{"formula": "rubidium tetrafluoroaluminate (RbAlF₄)", "sg": "Pmmn", "xc": "r2SCAN (on a learned potential's structures, which DFT didn't relax again where its forces were small, with any size correction from that potential's own relaxations)", "remark": "here with no correction for the supercell's size", "migration barrier for F by vacancies in all three directions [eV]": 1.035}
{"formula": "Sr2CuF6", "sg": "Cmce", "xc": "r2SCAN+U (on a learned potential's structures, which DFT didn't relax again where its forces were small, with any size correction from that potential's own relaxations)", "remark": "here with no correction for the supercell's size", "migration barrier for F by vacancies in all three directions [eV]": 0.75}